| compound | symmetry | system | method | remark | result |
|---|---|---|---|---|---|
| SnGeSiO6 | No. 3 | - | PBEsol | - | electron effective mass 0.49 electron masses |
| MnFe2Co4Ni5 | No. 25 | - | LDA | - | calculated band gap 0.00 eV |
| MgIn2SnO6 | No. 187 | - | r²SCAN | doubtful: the gap is so narrow that the bands may be crossed or inverted | calculated smallest direct gap 0.344 eV |
| Li2NbBiO6 | No. 146 | under uniaxial strain of -2.4% in the [1-100] direction | PBEsol | - | lattice constant c 14.34 Å; density 5.835 g/cm³; mean distance to the nearest neighbour 2.002 Å; shortest distance from Bi to its first shell of neighbours 2.062 Å; longest distance from Bi to its first shell of neighbours 2.213 Å; mean transverse strain 0.948 % |
| InBiGaAlSb4 | No. 39 | - | r²SCAN | - | density 5.513 g/cm³; mean distance to the nearest neighbour 2.756 Å; lattice constant a 9.082 Å; lattice constant b 9.079 Å; lattice constant c 13.26 Å |
| ordered AlTe0.25Se0.25S0.5 | - | 2D form | r²SCAN | doubtful | electron affinity 3.80 eV |
| ordered PbS0.25Se0.75 | No. 6 | P = 6 GPa | rev-vdW-DF2 | - | electron effective mass 0.10 electron masses |
| NiO2 | - | 2D form | PW91 | - | ionization energy 8.21 eV |